First-principles data

Compound & Case & Method & Remark & Result \\
\hline
Ge(111), with one H on each top Ge atom & etch step (*Ge)SiHCl2 + HCl(g) → *GeH + SiHCl3(g) (HCl breaking the last Si-Ge back bond), 1.25 nm² cell & r²SCAN+rVV10 & this method missed its lab check on barriers & barrier height ΔE‡ above the adsorbed pre-reaction complex 1.47 eV; E(TS) − E(separated reactants) 1.27 eV; reverse barrier from the adsorbed products 1.99 eV; overall activation barrier including desorption (largest uphill energy difference from any state to a later one) 1.47 eV \\
low-cristobalite SiO2(101) with 4.9 single silanol groups per square nanometre & reaction O-Si(nPr)Cl2* + H2O → O-Si(nPr)Cl(OH)* + HCl (co-reactant's ligand exchange; following O-H* + Si(nPr)Cl3 → O-Si(nPr)Cl2* + HCl; the grafted Si is bonded to one O of the surface), 1.63 nm² cell & ωB97M-V//r²SCAN+rVV10 with a CCSD(T) cluster correction & r2SCAN+rVV10 missed its lab check on barriers & reaction barrier, largest energy increase from a minimum to a saddle 0.72 eV; apparent activation energy (TS relative to the separated reactants) 0.19 eV; backward barrier, largest climb from a minimum to a saddle 0.86 eV \\